ordered GeSe0.75S0.25 (Pmn2_1, #31), Ag replacing Ge | the study of a defect (r²SCAN, against HSE06's band edges) | defect formation energy at mid-gap under the most favorable growth conditions -0.41 eV